First-principles data

| compound | system | method | remark | result |
|---|---|---|---|---|
| amorphous InGaZnO4 with a low mass density of 5.24 g cm⁻³ | O atom (bonded to 2 In and 1 Ga; 3.68 Å from the defect) at an O vacancy (charge +2; the missing O was bonded to 1 In, 1 Ga and 1 Zn; nearest metals In at 2.6 Å, Zn at 2.9 Å and Zn at 3.4 Å) | LAK on r2SCAN geometries | such values missed their lab check; a learned potential made the glass; includes a lasting rearrangement of the glass | electric quadrupole coupling constant C_Q of the O-17 nucleus 4.30 MHz |
| amorphous SiO2 of low density | one H2 molecule, at one cell's lowest site, centred 3.14 Å from the nearest atom of the undisturbed glass, closest contact H to O 2.87 Å, at rest | r2SCAN+rVV10 | the glass is a bond-switching model | rigid-host harmonic ω_max of the guest 4360 cm⁻¹; 2nd highest harmonic normal-mode frequency of the gas species with the glass network fixed 220 cm⁻¹; 3rd highest harmonic frequency of the guest (host atoms fixed) 190 cm⁻¹; 4th largest harmonic wavenumber of the guest species with the host immobilized 160 cm⁻¹; 5th largest harmonic wavenumber of the guest species with the host immobilized 140 cm⁻¹ |